Crystal & Symmetry & Case & Theory & Remark & Result & measured \\
\hline
trigonal In$_2$AlPAs$_2$ & P3m1 & - & PBEsol+D3 & - & hole effective mass m$_h$* harmonically averaged over directions 0.087 m₀ & - \\
monoclinic CsLi$_2$AuS$_2$ & C2/m & - & DFT-LDA & - & hole effective mass m$_h$* harmonically averaged over directions 1.529 m₀ & - \\
orthorhombic Nb$_2$SnWS$_4$Se$_4$ & Pmm2 & - & PET-OMAD-S (machine-learned potential) & doubtful: it includes the strain energy of another functional's geometry & formation energy -0.64 eV/atom & - \\
trigonal InAl$_2$As$_3$ & P3m1 & (11$\bar{2}$0)-oriented surface, film thickness 4.1 Å & GGA-PBE & - & CBM depth below vacuum 3.61 eV & - \\
zinc-blende Si$_{0.5}$Ge$_{0.5}$ & F$\bar{4}$3m & - & BLYP & - & calculated E$_g$ 0.57 eV & Si0.5Ge0.5 (alloy, amorphous): optical gap 1.43 eV (film, hydrogenated a-Si,Ge:H, about 50 at.% Ge, magnetron sputtered, Tauc plot) \\
rhombohedral GeSb$_2$Te$_4$ & R3m & two-dimensional crystal, 1-layer & rVV10 & doubtful & CBM depth below vacuum 5.04 eV & - \\
InSb & - & (110)-oriented film, ≈9 Å thick, Sb → As substitution at the outermost Sb sites & r²SCAN+rVV10 & - & CBM depth below vacuum 4.02 eV & - \\
Na6MnTe4 & P63mc & Sb substituting for Te (7-fold site), 12.5% Sb & TPSS & - & calculated widest band gap in the vicinity of the Fermi level 0.872 eV; calculated gap between the highest occupied and lowest unoccupied levels 0.120 eV & - \\
tetragonal AuNiSn & I4/mmm & (001)-oriented surface, film thickness 18.8 Å & GGA-PBEsol & - & E$_{vac}$ − E$_F$ 4.55 eV & - \\
triclinic RhSb$_2$Se$_8$ & P$\bar{1}$ & - & r²SCAN & - & DOS within ~0.4 eV of E$_F$ 0.313 states/eV per atom & - \\
orthorhombic SnGeSi$_4$ & Imm2 & (010)-oriented surface, d$_{slab}$ = 8.1 Å, hydrogen termination & DFT-LDA & - & CBM depth below vacuum 3.82 eV & - \\
wurtzite AlN & P63mc & (10-10) surface, 8.1 Å film & DFT-LDA & - & calculated E$_g$ 2.68 eV & bulk AlN (wurtzite, P63mc): band gap 6.2 eV (298 K) \\